Relaxed structures from a DFT study of interstitial O near the interface of nitrided SiO2 on Si(110)

They can include metastable forms and reference structures, such as a clean host or a free molecule. Learned potentials proposed many of the starting structures, and made any amorphous part.

A periodic cell (H8N16O137Si310), relaxed in HSE06:
471
Lattice="10.8886 11.5491 0 -10.8886 11.5491 0 -0.726 -0.4287 31.4864" pbc="T T T"
Si 1.333 19.328 0.548
Si 1.33 7.778 0.551
Si 2.541 5.652 0.698
Si 2.541 17.201 0.698
Si -4.208 7.494 0.941
Si 6.684 7.495 0.939
Si -8.073 9.538 0.896
Si 2.815 9.535 0.896
Si -4.346 11.331 0.938
Si 6.542 11.327 0.941
Si -3.145 13.318 0.875
Si 7.738 13.316 0.878
Si -2.92 17.065 0.949
Si -2.923 5.515 0.952
Si -9.63 11.354 0.995
Si 1.258 11.352 0.995
Si 1.085 3.865 1.091
Si -2.921 9.45 1.05
Si 7.972 9.45 1.051
Si -8.529 13.445 1.073
Si 2.358 13.444 1.075
Si 1.085 15.415 1.095
Si -4.38 15.25 1.175
Si 6.505 15.249 1.176
Si -0.102 7.616 2.61
Si -0.099 19.166 2.61
Si -1.57 1.776 2.701
Si 3.839 5.713 2.739
Si -1.565 13.327 2.699
Si 3.836 17.261 2.743
Si -1.532 5.716 2.826
Si -1.528 17.265 2.824
Si -0.286 3.75 2.924
Si -5.583 7.54 2.857
Si 5.308 7.54 2.855
Si -6.921 9.474 2.906
Si -1.519 9.495 2.913
Si 3.967 9.473 2.906
Si -5.664 11.427 2.879
Si -0.153 11.419 2.886
Si 5.221 11.426 2.882
Si 10.735 11.421 2.885
Si -7.088 13.321 2.943
Si 3.796 13.322 2.948
Si -0.281 15.299 2.936
Si -1.517 21.044 2.914
Si -5.78 15.288 2.989
Si 5.106 15.288 2.992
Si 2.495 5.67 4.68
Si 1.143 7.586 4.652
Si -2.905 13.355 4.673
Si 7.979 13.354 4.677
Si 2.494 17.219 4.688
Si 1.144 19.136 4.654
Si 1.155 3.724 4.769
Si -2.908 5.681 4.754
Si -4.27 7.577 4.792
Si 6.622 7.578 4.789
Si -8.373 9.489 4.754
Si -2.907 9.496 4.806
Si 2.515 9.488 4.755
Si 7.981 9.498 4.806
Si -9.729 11.42 4.822
Si -4.254 11.435 4.757
Si 1.159 11.419 4.824
Si 6.63 11.435 4.761
Si -4.267 15.292 4.778
Si 1.154 15.274 4.79
Si 6.617 15.292 4.783
Si -2.904 17.231 4.75
Si -8.391 13.341 4.86
Si 2.496 13.341 4.869
Si -1.565 1.807 6.635
Si 3.881 5.654 6.612
Si -0.203 7.581 6.618
Si -1.561 13.357 6.631
Si 3.876 17.203 6.621
Si -0.202 19.133 6.619
Si -0.204 3.731 6.667
Si -1.558 5.656 6.679
Si -5.653 7.578 6.683
Si 5.239 7.579 6.68
Si -7.005 9.504 6.673
Si -1.564 9.497 6.723
Si 3.883 9.503 6.673
Si -5.629 11.423 6.679
Si -0.214 11.422 6.716
Si 5.255 11.424 6.685
Si 10.674 11.424 6.715
Si -6.98 13.354 6.725
Si 3.904 13.356 6.737
Si -5.626 15.288 6.692
Si -0.2 15.281 6.697
Si 5.259 15.288 6.699
Si -1.554 17.206 6.677
Si -1.565 21.05 6.724
Si 2.527 5.653 8.542
Si 1.174 3.724 8.553
Si -2.919 5.658 8.608
Si -4.29 7.573 8.603
Si 1.165 7.576 8.551
Si 6.605 7.577 8.598
Si -8.367 9.506 8.591
Si -2.925 9.493 8.634
Si 2.52 9.504 8.59
Si 7.962 9.5 8.636
Si -9.724 11.431 8.618
Si -4.276 11.421 8.611
Si 1.166 11.43 8.618
Si 6.603 11.424 8.619
Si -8.354 13.349 8.628
Si -2.922 13.351 8.565
Si 2.532 13.352 8.645
Si 7.962 13.35 8.574
Si -4.272 15.284 8.603
Si 1.171 15.276 8.6
Si 6.611 15.283 8.612
Si -2.914 17.209 8.603
Si 2.524 17.204 8.555
Si 1.163 19.129 8.554
Si -0.198 3.721 10.439
Si -1.56 1.797 10.502
Si -1.554 5.652 10.531
Si 3.888 5.66 10.468
Si -5.653 7.576 10.514
Si -0.188 7.573 10.497
Si 5.242 7.584 10.505
Si -7.01 9.5 10.514
Si -1.548 9.494 10.545
Si 3.877 9.502 10.514
Si -11.086 11.427 10.533
Si -5.637 11.415 10.54
Si -0.196 11.424 10.531
Si -6.987 13.343 10.54
Si -1.552 13.349 10.488
Si -5.643 15.281 10.506
Si -0.192 15.275 10.507
Si 5.243 15.279 10.519
Si -1.548 17.207 10.524
Si 3.877 17.202 10.486
Si -0.189 19.133 10.5
Si 5.242 11.422 10.553
Si 3.889 13.35 10.566
Si -1.557 21.052 10.552
Si 1.194 3.717 12.303
Si 2.528 5.661 12.382
Si -4.284 7.582 12.426
Si 1.157 7.579 12.437
Si 6.606 7.588 12.42
Si -8.361 9.509 12.442
Si 2.522 9.504 12.438
Si -2.925 13.339 12.4
Si 7.964 13.338 12.435
Si -4.266 15.274 12.402
Si 1.163 15.268 12.424
Si 6.614 15.265 12.421
Si -2.923 17.215 12.441
Si 2.517 17.206 12.407
Si 1.159 19.134 12.438
Si -2.927 5.656 12.463
Si -2.904 9.488 12.471
Si 7.971 9.505 12.481
Si -9.724 11.428 12.453
Si -4.258 11.407 12.46
Si 1.162 11.425 12.452
Si 6.603 11.423 12.486
Si -8.343 13.331 12.457
Si 2.528 13.339 12.489
Si -0.233 3.72 14.124
Si 3.921 5.647 14.28
Si -5.635 7.6 14.345
Si 5.259 7.596 14.338
Si 3.9 9.521 14.347
Si -1.598 13.323 14.334
Si -5.645 15.255 14.291
Si -0.267 15.264 14.283
Si 5.228 15.251 14.309
Si 3.92 17.199 14.293
Si -1.579 1.79 14.366
Si -1.561 5.649 14.393
Si -0.209 7.582 14.375
Si -6.98 9.534 14.351
Si -1.558 9.51 14.413
Si -11.096 11.433 14.364
Si -5.554 11.392 14.432
Si -0.214 11.426 14.358
Si -6.934 13.289 14.364
Si 3.883 13.319 14.43
Si -1.575 17.212 14.376
Si -0.207 19.139 14.372
Si -1.558 21.067 14.413
Si 5.28 11.411 14.455
Si 1.238 3.652 15.884
Si 2.494 5.615 16.128
Si 1.116 15.278 16.139
Si 2.497 17.17 16.137
Si -4.205 7.625 16.216
Si 1.252 7.587 16.221
Si 6.679 7.628 16.22
Si 2.524 9.551 16.241
Si -8.366 13.309 16.219
Si -4.299 15.239 16.188
Si 6.581 15.236 16.201
Si 1.277 19.157 16.2
Si -2.978 5.636 16.309
Si -8.355 9.578 16.251
Si -9.812 11.44 16.329
Si 1.076 11.41 16.318
Si -2.942 13.333 16.271
Si 7.94 13.333 16.317
Si 2.417 13.354 16.296
Si -2.976 17.191 16.283
Si -2.814 9.509 16.418
Si 8.069 9.518 16.413
Si -4.274 11.377 16.465
Si 6.597 11.379 16.455
O 0.092 3.312 16.992
Si 3.915 5.631 17.95
Si -5.667 7.565 18
Si 5.198 7.566 17.989
Si 3.924 17.19 17.955
Si -5.662 15.264 18.071
Si -0.172 15.319 18.062
Si 5.218 15.262 18.082
Si -1.458 17.252 18.06
Si 0.002 19.049 18.128
Si -1.561 5.723 18.184
Si -0.017 7.46 18.165
Si -7.101 9.383 18.229
Si 3.769 9.382 18.221
Si -7.144 13.34 18.222
Si 3.732 13.333 18.23
Si -1.57 13.412 18.167
Si -0.283 -0.043 18.322
Si 5.06 11.446 18.334
Si -5.818 11.453 18.341
Si -0.263 11.474 18.298
Si -1.832 1.719 18.389
Si -0.535 3.676 18.427
Si -1.407 9.365 18.379
Si -1.397 20.931 18.365
O 0.915 15.525 19.297
O -4.569 15.573 19.298
O 6.322 15.565 19.307
O 0.778 3.932 19.387
O 3.17 5.798 19.41
O -8.141 8.9 19.43
O 2.724 8.897 19.417
H -2.438 13.479 19.375
O 3.195 17.381 19.418
O -4.951 7.47 19.474
O 5.908 7.486 19.465
H 8.056 12.991 19.45
O 0.696 11.8 19.593
O -10.208 11.86 19.607
O -1.827 17.485 19.675
N 0.645 18.643 19.743
O -2.263 20.594 19.733
O -1.909 6.061 19.787
N 0.625 7.094 19.792
O -2.259 9.055 19.759
O 5.586 11.936 19.871
O -5.289 11.954 19.873
N -7.751 12.99 19.88
N 3.136 12.973 19.885
Si 1.838 8.082 20.527
Si 1.844 19.62 20.515
Si -9.242 12.629 20.639
Si 1.637 12.608 20.619
Si -0.617 17.897 20.713
Si -0.642 6.388 20.789
Si 4.587 12.841 20.827
Si -6.295 12.855 20.825
Si 1.027 15.472 20.918
Si -4.91 15.606 20.889
Si 5.979 15.594 20.899
Si 1.002 3.929 20.999
Si 3.424 5.696 21.009
Si 5.896 7.152 21.038
Si 3.43 17.236 21.016
Si -4.991 7.154 21.052
O -5.956 14.412 21.093
O 4.936 14.396 21.095
N -5.713 5.557 21.316
Si -2.366 8.502 21.288
O 0.877 13.9 21.27
N -5.722 17.113 21.302
Si -2.358 20.024 21.253
O 0.915 2.353 21.365
O 1.103 9.254 21.378
O 2.492 15.98 21.431
O 1.095 20.789 21.362
O 2.471 4.462 21.456
O -3.496 7.379 21.547
O -3.479 18.886 21.49
N -0.276 4.915 21.641
N -0.24 16.448 21.589
O -3.581 3.564 21.708
N 2.824 7.183 21.67
O -1.073 7.628 21.75
O -3.583 15.139 21.702
N 2.803 18.712 21.678
O -1.069 19.131 21.672
O -5.785 8.308 21.871
O 5.139 8.312 21.882
O -8.878 11.65 21.857
O 1.984 11.673 21.877
O -2.621 9.822 22.154
O 8.281 9.78 22.15
O -6.234 12.24 22.312
O 4.642 12.222 22.311
O -2.662 12.499 22.334
O 8.227 12.471 22.335
Si -9.2 10.222 22.492
Si 1.702 10.234 22.506
Si -3.111 2.434 22.799
Si -7.114 8.127 22.771
Si 3.799 8.141 22.768
Si -3.106 14.013 22.793
O -7.847 9.535 23.05
O 3.072 9.555 23.035
Si 8.026 11.031 23.116
Si -2.857 11.068 23.127
Si -0.927 4.523 23.201
Si -0.895 16.084 23.156
O -1.752 3.117 23.381
O -1.738 14.69 23.359
O -1.909 17.242 23.644
O -1.947 5.669 23.691
O -10.257 10.443 23.658
O 0.666 10.429 23.694
O 6.516 11.05 23.711
O -4.36 11.088 23.737
Si -5.392 12.341 23.691
Si 5.49 12.309 23.686
O -4.431 13.691 23.733
O 6.454 13.657 23.735
O 0.438 4.474 24.083
O 0.459 16.035 24.056
O -6.684 7.572 24.233
O 4.22 7.585 24.233
O 9.032 10.85 24.358
O -1.834 10.879 24.352
O -4.167 6.864 24.546
O -4.155 18.397 24.527
Si -0.345 10.625 24.905
O -6.482 12.242 24.894
O 4.404 12.216 24.892
Si -0.357 22.164 24.892
Si -2.764 6.181 24.995
Si -2.741 17.717 24.953
Si -5.595 6.998 25.289
Si 5.312 6.996 25.28
O 0.764 6.814 25.418
Si 0.906 16.721 25.44
O 0.775 18.354 25.419
Si 0.899 5.182 25.452
O 0.03 0.389 25.745
O -6.111 5.545 25.705
O 4.777 5.549 25.699
O -1.867 7.317 25.701
O -1.857 18.847 25.691
O -0.218 9.305 25.839
O 0.044 11.947 25.758
H -3.016 16.576 25.835
O -0.208 20.841 25.819
O 2.367 4.632 25.852
H -3.045 5.063 25.904
O 2.37 16.167 25.851
Si -0.386 7.729 26.163
Si -0.379 19.268 26.155
O 4.991 10.141 26.327
O -5.893 10.156 26.32
Si -6.752 11.499 26.309
Si 4.134 11.485 26.312
O -0.258 4.748 26.498
O -0.254 16.277 26.48
Si 3.803 4.704 26.632
Si 3.804 16.244 26.634
O -5.386 7.76 26.714
O 5.531 7.751 26.707
O 2.617 11.044 26.723
O -8.269 11.053 26.718
O -6.243 14.881 26.853
O 4.648 14.873 26.855
Si -0.442 0.784 27.239
Si -0.437 12.332 27.25
Si -5.279 9.19 27.445
Si 5.617 9.179 27.448
O -1.918 11.681 27.398
O 8.965 11.685 27.398
O -0.461 2.364 27.495
O -6.19 12.404 27.508
O 4.698 12.397 27.506
O -0.459 13.91 27.513
O -3.751 9.66 27.684
O 7.14 9.66 27.687
O -0.285 7.473 27.757
O -0.281 19.022 27.751
Si -0.207 3.911 27.86
Si -0.205 15.461 27.856
O 3.536 5.341 28.1
Si -8.989 10.728 28.149
Si -6.047 13.878 28.11
Si 4.841 13.87 28.111
O 3.539 16.884 28.101
Si 1.901 10.722 28.156
O -10.273 11.686 28.287
O 0.619 11.682 28.299
O -9.399 9.188 28.415
O 1.49 9.182 28.422
Si -2.691 10.654 28.375
Si 8.2 10.654 28.377
O 1.243 4.147 28.51
O 1.243 15.705 28.506
O -1.312 4.519 28.869
O -6.1 9.22 28.868
O 4.793 9.204 28.871
O -1.307 16.074 28.867
Si 0.681 7.88 28.98
O -1.555 9.729 29.048
O -4.688 13.845 28.987
O 6.198 13.836 28.989
Si 0.684 19.433 28.975
O -1.55 21.279 29.046
Si 2.293 5.209 29.139
O -7.247 14.285 29.091
O 3.64 14.277 29.092
Si 2.294 16.762 29.138
O 1.725 6.7 29.271
O 1.733 18.256 29.267
O 2.963 11.041 29.353
O -7.933 11.05 29.351
O 7.439 11.546 29.486
O -3.452 11.551 29.479
O -2.296 2.384 29.831
O -2.294 13.938 29.827
Si -3.641 13.078 29.988
Si 7.246 13.073 29.992
Si -6.902 10.001 30.058
Si 3.991 9.988 30.059
Si -1.77 3.843 30.26
Si -1.769 15.397 30.258
N -0.114 8.026 30.517
H -8.172 12.539 30.52
H 2.722 12.534 30.527
N -0.11 19.577 30.513
Si -1.221 9.342 30.574
Si -7.454 14.666 30.645
Si 3.433 14.664 30.645
Si -1.217 20.892 30.572
N 2.639 4.654 30.725
N 2.636 16.202 30.724
O -2.826 4.799 31.022
O 4.981 10.849 30.995
O -5.911 10.86 30.994
O -2.828 16.353 31.015
O -7.78 9.061 31.054
O 3.11 9.053 31.055
O -0.499 3.55 31.184
H -5.803 7.108 31.217
H 5.091 7.108 31.215
N -8.253 13.287 31.2
N 2.636 13.286 31.204
O -0.506 15.102 31.193
O -2.608 8.938 31.267
O -0.563 10.658 31.265
O -6.01 14.916 31.302
O 4.876 14.916 31.302
O -2.605 20.489 31.266
O -0.56 22.208 31.263
